Pt8CuAg in P4/m; HSE; V/N: 15.1 Å3/atom
RbNiC2N2Cl in I4/mmm, neutral C-on-Cl antisite, 28-atom cell, from the pure elements; SevenNet-l3i5 (machine-learned potential); ΔE$_{f}$: 6.81 eV